| Compound | Symmetry | System | Theory | Bulk elastic modulus [GPa] |
|---|---|---|---|---|
| cesium hexabromoplatinate (Cs2PtBr6) | Fm-3m | at the lattice parameters of Cs2NpBr6 | MACE-MPA-0 (machine-learned potential) | 6 |
| Ti4FeCo3 | P4/mmm | - | EAM (force field) | 132 |
| Nb3Cr2 | P4/mmm | - | PET-OMat-S (machine-learned potential) | 192 |
| ordered Sr0.25Ba0.75Au | P3m1 | - | DFT (PBEsol) | 22 |
| cadmium metasilicate (CdSiO3) | R-3c | - | MACE-MPA-0 (machine-learned potential) | 220 |
| CoRh | Pnma | - | DFT (PBEsol) | 238 |
| La2RhCuB2N2 | P-4m2 | - | HSE12 | 153 |
| Cs2ScCl5 | P4/mmm | - | DFT (PBEsol) | 12 |
| TiMo2Si3C6 | P3m1 | - | PET-OMat-S (machine-learned potential) | 191 |
| Hg2Zn3STe4 | R3m | - | PET-MAD-S 1.6 (machine-learned potential) | 46 |
| Hf2OsAl3 | P63/mmc | - | MACE-MPA-0 (machine-learned potential) | 169 |
| C2N2Se4 | P2_1/c | - | rVV10 | 12 |